formula & space group & method & result \\
\hline
AgNiIrF6 & P-31c & r2SCAN+U & electric field gradient (EFG) Vzz at fluorine nuclei 12.7 ×10²¹ V/m²; electric field gradient asymmetry η at the fluorine nucleus 0.91 \\
Sc3Ru3GeP2 & P-62m & r²SCAN & electric field gradient (EFG) Vzz at scandium nuclei -1.94 ×10²¹ V/m²; electric field gradient asymmetry η at the scandium nucleus 0.66; magnitude of CQ(Sc) 10.3 MHz; highest NQR transition frequency for Sc 2.11 MHz; electric field gradient (EFG) Vzz at ruthenium nuclei 3.83 ×10²¹ V/m²; electric field gradient asymmetry η at the ruthenium nucleus 0.51 \\
Nd2GeO5 & P21/c & r²SCAN & electric field gradient (EFG) Vzz at germanium nuclei 8.11 ×10²¹ V/m²; electric field gradient asymmetry η at the germanium nucleus 0.73; magnitude of CQ(Ge) 38.4 MHz; highest NQR transition frequency for Ge 6.12 MHz \\
Rb6I2BrCl2 & C2/m & r2SCAN+rVV10 & electric field gradient (EFG) Vzz at iodine nuclei 2.40 ×10²¹ V/m²; electric field gradient asymmetry η at the iodine nucleus 0.44; magnitude of CQ(I) 40.0 MHz; highest NQR transition frequency for I 11.6 MHz; electric field gradient (EFG) Vzz at bromine nuclei -2.04 ×10²¹ V/m²; electric field gradient asymmetry η at the bromine nucleus 0.78 \\
Nb2Cr3Mn & P63/mmc & r²SCAN & electric field gradient (EFG) Vzz at niobium nuclei 0.75 ×10²¹ V/m²; electric field gradient asymmetry η at the niobium nucleus 0.40; magnitude of CQ(Nb) 5.77 MHz; highest NQR transition frequency for Nb 0.949 MHz; electric field gradient (EFG) Vzz at chromium nuclei 0.96 ×10²¹ V/m²; electric field gradient asymmetry η at the chromium nucleus 0.57 \\
Ca4Ti3SnSi4O20 & P-1 & r²SCAN & electric field gradient (EFG) Vzz at tin nuclei -14.1 ×10²¹ V/m²; electric field gradient asymmetry η at the tin nucleus 0.10 \\
Ca2NiRuGe2 & P-4m2 & r²SCAN & electric field gradient (EFG) Vzz at calcium nuclei 0.46 ×10²¹ V/m²; electric field gradient asymmetry η at the calcium nucleus 0.38; magnitude of CQ(Ca) 0.455 MHz; highest NQR transition frequency for Ca 0.096 MHz; electric field gradient (EFG) Vzz at nickel nuclei -1.09 ×10²¹ V/m²; electric field gradient asymmetry η at the nickel nucleus 0.00 \\
MgPd5Al6 & Cmmm & r²SCAN & electric field gradient (EFG) Vzz at magnesium nuclei -0.18 ×10²¹ V/m²; electric field gradient asymmetry η at the magnesium nucleus 0.12; magnitude of CQ(Mg) 0.850 MHz; highest NQR transition frequency for Mg 0.254 MHz \\
C15H11BrO3S & P-1 & r2SCAN+rVV10 & electric field gradient (EFG) Vzz at sulfur nuclei 2.88 ×10²¹ V/m²; electric field gradient asymmetry η at the sulfur nucleus 0.15; magnitude of CQ(S) 4.84 MHz; highest NQR transition frequency for S 2.43 MHz; electric field gradient (EFG) Vzz at bromine nuclei 81.8 ×10²¹ V/m²; electric field gradient asymmetry η at the bromine nucleus 0.12 \\
AgSc(SeO4)2 & C2/m & r²SCAN & electric field gradient (EFG) Vzz at silver nuclei -6.58 ×10²¹ V/m²; electric field gradient asymmetry η at the silver nucleus 0.51; electric field gradient (EFG) Vzz at scandium nuclei -1.67 ×10²¹ V/m²; electric field gradient asymmetry η at the scandium nucleus 0.84; magnitude of CQ(Sc) 8.86 MHz; highest NQR transition frequency for Sc 1.76 MHz \\
Na3Li3MnBr8 & R-3m & r2SCAN+U+rVV10 & electric field gradient (EFG) Vzz at sodium nuclei -0.22 ×10²¹ V/m²; electric field gradient asymmetry η at the sodium nucleus 0.11; magnitude of CQ(Na) 0.544 MHz; highest NQR transition frequency for Na 0.272 MHz; electric field gradient (EFG) Vzz at lithium nuclei 0.00 ×10²¹ V/m²; electric field gradient (EFG) Vzz at manganese nuclei 0.42 ×10²¹ V/m² \\
NaNiPS4 & I4/mcm & r²SCAN & electric field gradient (EFG) Vzz at sodium nuclei 0.27 ×10²¹ V/m²; electric field gradient asymmetry η at the sodium nucleus 0.00; magnitude of CQ(Na) 0.680 MHz; highest NQR transition frequency for Na 0.340 MHz; electric field gradient (EFG) Vzz at nickel nuclei -19.0 ×10²¹ V/m²; electric field gradient asymmetry η at the nickel nucleus 0.07 \\
TiSnSe2 & P63/mmc & r²SCAN & electric field gradient (EFG) Vzz at selenium nuclei 5.93 ×10²¹ V/m²; electric field gradient asymmetry η at the selenium nucleus 0.00 \\
La5AgSn3 & P63/mcm & r²SCAN & electric field gradient (EFG) Vzz at silver nuclei -0.76 ×10²¹ V/m²; electric field gradient asymmetry η at the silver nucleus 0.00; electric field gradient (EFG) Vzz at tin nuclei 5.48 ×10²¹ V/m²; electric field gradient asymmetry η at the tin nucleus 0.57 \\
cubic Cu3B7O13I boracite & - & r2SCAN+U & electric field gradient (EFG) Vzz at copper nuclei -22.1 ×10²¹ V/m²; electric field gradient asymmetry η at the copper nucleus 0.00; magnitude of CQ(Cu) 118 MHz; highest NQR transition frequency for Cu 58.8 MHz; electric field gradient (EFG) Vzz at iodine nuclei 0.027 ×10²¹ V/m²; electric field gradient asymmetry η at the iodine nucleus 0.00 \\
Sr2TlN & Cmcm & r2SCAN+rVV10 & electric field gradient (EFG) Vzz at thallium nuclei 29.1 ×10²¹ V/m²; electric field gradient asymmetry η at the thallium nucleus 0.19; electric field gradient (EFG) Vzz at nitrogen nuclei 1.55 ×10²¹ V/m²; electric field gradient asymmetry η at the nitrogen nucleus 0.58; magnitude of CQ(N) 0.768 MHz; highest NQR transition frequency for N 0.687 MHz \\